DFT results

- a-InGaZnO4 (6.9 OH/nm²), surface Zn atom (bonded to 4 O; 2.6 Å below the adsorbate-free surface's top heavy atom) beside intact adsorbed ZrCl4, adsorbed at an areal density of 0.86/nm²: PBEsol ΔSCF on r²SCAN+rVV10 geometries (remark: its lab check passed, but had no case like this; one small patch, and a learned potential made the glass; the surface is metastable, as it has a lower form; a bond of the surface opens) XPS chemical shift of Zn 2p3/2 from the substrate component -0.11 eV
- hydroxylated wurtzite ZnO(0001) surface with 5.6 OH per nm² in bridge sites, surface Zn atom (bonded to 4 O; 1.3 Å below the adsorbate-free surface's top heavy atom; one of 3 alike) beside the adsorbed product of the step OH* + EtSH → SEt* + H2O, adsorbed at an areal density of 0.92/nm²: r²SCAN ΔSCF on r²SCAN+rVV10 geometries (remark: its lab check passed, but had no case like this; the slab has an unscreened polarization field; the slab's own field lowers the top's lines by roughly 0.2 eV against the substrate's; the product may have lower forms) XPS chemical shift of Zn 2p3/2 from the substrate component 0.59 eV, Zn 2p3/2 BE shift from the substrate line (initial-state part only) 0.43 eV